PBE+D3(BJ) run on Mo3SSe4Te (Cm, No. 8) finished: formation enthalpy = -0.65 eV per atom
PBEsol run on PbHg3S4 (R3m) finished: formation enthalpy = -0.19 eV per atom
TPSS run on ZrRu3Si2Ge2 (Pm, No. 6) (remark: doubtful: it includes the strain energy of another functional's geometry) finished: formation enthalpy = -0.35 eV per atom
PBE+D3(BJ) run on Cu2PbP2Cl2 (Fmm2, No. 42) finished: formation enthalpy = -0.21 eV per atom
revPBE run on Hf2PbSiO8 (I-4m2, No. 119) (remark: doubtful: it includes the strain energy of another functional's geometry) finished: formation enthalpy = -2.35 eV per atom
RPBE run on MoIr (R-3m, No. 166) finished: formation enthalpy = -0.12 eV per atom
PBE run on Sr4AsNbO8 (C2/m) finished: formation enthalpy = -2.50 eV per atom
LDA run on perovskite rubidium manganese fluoride (remark: not the ground state; doubtful: it includes the strain energy of another functional's geometry) finished: formation enthalpy = -2.71 eV per atom
PBEsol run on TaSbO5 (P2/m, No. 10) finished: formation enthalpy = -2.09 eV per atom
RPBE run on Ba3Ti2ZrO9 (Cmmm, No. 65) finished: formation enthalpy = -3.12 eV per atom
LDA run on SnGe7 (Amm2, No. 38) finished: formation enthalpy = 0.12 eV per atom
rVV10 run on HfSeTe, free-standing 2D crystal (remark: doubtful: it includes the strain energy of another functional's geometry) finished: formation enthalpy = -0.90 eV per atom
PBE run on TlCu4Se3 (P4/mmm) finished: formation enthalpy = -0.16 eV per atom
rVV10 run on ZnSn3O4 (P4mm, No. 99) finished: formation enthalpy = -1.35 eV per atom
PBEsol run on Fe2CoNi (P4/mmm) finished: formation enthalpy = 0.01 eV per atom
PBE run on hafnium indium carbide MAX phase (remark: doubtful: it includes the strain energy of another functional's geometry) finished: formation enthalpy = -0.78 eV per atom
SCAN run on BaTaO3 (Pm-3m, No. 221) finished: formation enthalpy = -3.13 eV per atom
PBEsol run on LaYRu6Si4 (Pmmm, No. 47) finished: formation enthalpy = -0.67 eV per atom
PBE+U run on Cd2MnWO6 (Fm-3m) finished: formation enthalpy = -1.64 eV per atom
WC run on lithium tellurite (Li2TeO3) (Cc, No. 9) (remark: doubtful: it includes the strain energy of another functional's geometry) finished: formation enthalpy = -1.60 eV per atom
PBEsol run on Ta3Co8Al (C2/m, No. 12) finished: formation enthalpy = -0.32 eV per atom
LAK run on PdNi3Ge2Si2 (Pm, No. 6) (remark: doubtful: it includes the strain energy of another functional's geometry) finished: formation enthalpy = -0.19 eV per atom
PBEsol run on TaNb3As2P2 (Cm) finished: formation enthalpy = -0.90 eV per atom
PBEsol run on WTeO6 (P2_1, No. 4) finished: formation enthalpy = -1.53 eV per atom